Computed values

* Ir(Me-amd)(CO)2-based thermal ALD of iridium on iridium (111) with O2 as the second reactant, doses: 10 Pa for 2 s then 100 Pa for 10 s, with 5 s purges, Me-amd: N,N'-dimethylacetamidinate: a mean-field microkinetic model on r2SCAN+rVV10//rev-vdW-DF2 (worse than guessing on published processes) (remark: this model missed its lab check; the model has no sink for the precursor's carbon, so any that stays limits growth) lower limit of the ALD temperature window (scanned from 50 to 400 °C) 250 °C
* amorphous indium gallium zinc oxide with an atomic ratio of In:Ga:Zn = 1:3:6, Zn atom (bonded to 4 O and 1 H; to 4 O without the defect; 1.71 Å from the defect) at interstitial H (charge -1; as H on metal; nearest metals Zn at 1.6 Å, Zn at 1.7 Å, Ga at 2.3 Å, Zn at 2.8 Å and In at 3.1 Å): r2SCAN (remark: not checked against measurements; a learned potential made the glass; usually not the lowest form at this charge; without the cell's charged background, about 0.2 eV higher per unit of positive charge; with the core hole its sign may differ) Zn 1s binding energy shift in the initial-state approximation, relative to the Zn mean in the pristine film 0.07 eV, initial-state zinc 1s core-electron binding energy minus that of the same atom without the defect -0.31 eV
* gaseous TaI4, name: tantalum tetraiodide: binary-encounter-Bethe (BEB) theory on Hartree-Fock orbitals with an ωB97M-V threshold (remark: not checked against measurements; its ionization threshold is unsure; Hartree-Fock's electronic state may differ from DFT's) total electron-impact ionization cross section at 50 eV 24.2 Å², total electron-impact ionization cross section at 70 eV 23.9 Å², total electron-impact ionization cross section at 100 eV 21.9 Å², total electron-impact ionization cross section at 200 eV 16.0 Å², total electron-impact ionization cross section at 500 eV 8.85 Å², total electron-impact ionization cross section at 1000 eV 5.23 Å²
* freestanding (101)-oriented ZrO2 thin film 8 cation layers thick, cut from the ferroelectric orthorhombic Pca2_1 phase, polar axis [001], (1×2) surface cell of 74 Å² with 3 × (F⁻ adsorbed on the P+ surface, F substituted for O on the P− surface): r2SCAN+rVV10 (remark: not checked against measurements; includes the effect of the field from its faces' net charge) excess stress per surface in the direction of the 5.06 Å cell edge (positive values tensile) 0.85 N/m, excess in-plane normal force per unit width per face perpendicular to the 5.06 Å cell edge (positive in tension) 3.69 N/m, excess shear stress abs(σ12) per slab surface (axis 1 along the 5.06 Å lattice vector) 1.62 N/m
* Pca2₁ ZrO2 with 3.12% Si on the cation sites, no applied stress, random alloy modelled by one Zr31SiO64 SQS, single-domain, axis convention: 1 the longest axis, 3 parallel to P on the fluorite-referenced branch: r2SCAN+rVV10 (remark: not checked against measurements) piezoelectric tensor component d33 -2.9 pm/V, piezoelectric tensor component d31 -4.0 pm/V, piezoelectric tensor component d32 -3.4 pm/V, piezoelectric tensor component d15 -5.5 pm/V, piezoelectric tensor component d24 12.9 pm/V, effective piezoelectric coefficient d33,f of a clamped film along c -4.96 pm/V
* α-Al2O3 (space group R-3c), Ag on the Al site, lowest formation energy configuration for each q: r2SCAN (remark: the supercell may bias an open shell's anisotropy; not checked against measurements) strain derivative of the formation energy in charge state 0 under tensile biaxial strain in the (001) plane -252 meV/%, strain derivative of the defect formation energy under uniaxial tension along [100], charge state 0 -89 meV/%
* B–Cl pair (neutral atoms, isolated), positive sign corresponds to δ+ on Cl, lowest electronic state obtained: scalar-relativistic r2SCAN dipole moment at a separation of 0.07 Å 2.80 D, dipole moment at a separation of 0.1 Å 3.31 D, dipole moment at a separation of 0.125 Å 3.27 D, dipole moment at a separation of 0.15 Å 3.28 D, dipole moment at a separation of 0.2 Å -4.07 D, dipole moment at a separation of 0.25 Å -3.79 D
* NH2- and NH-covered beta-phase Si3N4(0001) (6.0 and 6.0 per nm², respectively), N atom (in H4HfN2; bonded to 2 H and Hf; one of 2 alike) of the adsorbed product of the step N-H* + N-Hf(NH2)3* → (N)2Hf(NH2)2* + NH3 (earlier: HfCl4 binds at N-H and loses Cl as HCl, then NH3 replaces the grafted group's Cl with NH2, releasing HCl (three times)), surface concentration Γ = 0.67 nm⁻²: PBEsol ΔSCF on r2SCAN+rVV10 geometries (remark: its lab check passed, but had no case like this; the product may have lower forms) N 1s binding energy (referenced to the vacuum level of the adsorbate-free surface, calibrated to one measured line) 401.45 eV, XPS chemical shift of N 1s from the substrate component 0.90 eV